Computed values

Compound & Space group & Functional & Result \\
\hline
monoclinic HfZr$_2$NiPd$_3$As$_4$ & #6 & DFT (r2SCAN) & field gradient Vzz (Hf) 11.5 ×10²¹ V/m²; field gradient's asymmetry (Hf) 0.53; quadrupole coupling size (Hf) 936 MHz; highest NQR line (Hf) 195 MHz; field gradient Vzz (Ni) 4.26 ×10²¹ V/m²; field gradient's asymmetry (Ni) 0.26 \\
monoclinic cadmium gallium chloride (CdGa$_2$Cl$_8$) & #12 & r2SCAN+rVV10 & field gradient Vzz (Cd) -3.23 ×10²¹ V/m²; field gradient's asymmetry (Cd) 0.13; field gradient Vzz (Ga) -4.98 ×10²¹ V/m²; field gradient's asymmetry (Ga) 0.42; quadrupole coupling size (Ga) 20.6 MHz; highest NQR line (Ga) 10.6 MHz \\
orthorhombic Pd$_8$AgBi$_2$ intermetallic & #71 & DFT (r2SCAN) & field gradient Vzz (Ag) -0.86 ×10²¹ V/m²; field gradient's asymmetry (Ag) 0.32; field gradient Vzz (Bi) -14.4 ×10²¹ V/m²; field gradient's asymmetry (Bi) 0.42; quadrupole coupling size (Bi) 147 MHz; highest NQR line (Bi) 24.1 MHz \\
cubic Sr$_6$Si$_2$NF & #225 & r2SCAN+rVV10 & field gradient Vzz (F) 0.00 ×10²¹ V/m² \\
orthorhombic AcSbO$_2$Se & #63 & DFT (r2SCAN) & field gradient Vzz (Ac) 9.05 ×10²¹ V/m²; field gradient's asymmetry (Ac) 0.17; field gradient Vzz (Sb) -23.8 ×10²¹ V/m²; field gradient's asymmetry (Sb) 0.16; quadrupole coupling size (Sb) 312 MHz; highest NQR line (Sb) 93.2 MHz \\
monoclinic indium tin bromide (In$_2$Sn$_3$Br$_8$) & #12 & r2SCAN+rVV10 & field gradient Vzz (In) -2.56 ×10²¹ V/m²; field gradient's asymmetry (In) 0.67; quadrupole coupling size (In) 47.7 MHz; highest NQR line (In) 7.65 MHz \\
rhombohedral indium aluminum chromium oxide (In$_2$AlCrO$_6$) & #146 & r2SCAN+U & field gradient Vzz (Al) 0.23 ×10²¹ V/m²; field gradient's asymmetry (Al) 0.00; quadrupole coupling size (Al) 0.816 MHz; highest NQR line (Al) 0.245 MHz; field gradient Vzz (Cr) 0.02 ×10²¹ V/m²; field gradient's asymmetry (Cr) 0.00 \\
HgZn3(CO3)4 & R32 & DFT (r2SCAN) & field gradient Vzz (Zn) -0.99 ×10²¹ V/m²; field gradient's asymmetry (Zn) 0.27; quadrupole coupling size (Zn) 2.92 MHz; highest NQR line (Zn) 0.863 MHz \\
Fr$_{2}$Se$_{4}$U & No. 139 & r2SCAN+rVV10 & field gradient Vzz (Fr) 1.12 ×10²¹ V/m²; field gradient's asymmetry (Fr) 0.00 \\
HfNi5 & P6/mmm & DFT (r2SCAN) & field gradient Vzz (Hf) 25.7 ×10²¹ V/m²; field gradient's asymmetry (Hf) 0.00; quadrupole coupling size (Hf) 2098 MHz; highest NQR line (Hf) 450 MHz \\
tetragonal NaAgPo & #129 & r2SCAN+rVV10 & field gradient Vzz (Na) 0.25 ×10²¹ V/m²; field gradient's asymmetry (Na) 0.00; quadrupole coupling size (Na) 0.631 MHz; highest NQR line (Na) 0.315 MHz; field gradient Vzz (Ag) -1.57 ×10²¹ V/m²; field gradient's asymmetry (Ag) 0.00 \\
Ti3PtC & Imma & DFT (r2SCAN) & field gradient Vzz (C) -0.18 ×10²¹ V/m²; field gradient's asymmetry (C) 0.59 \\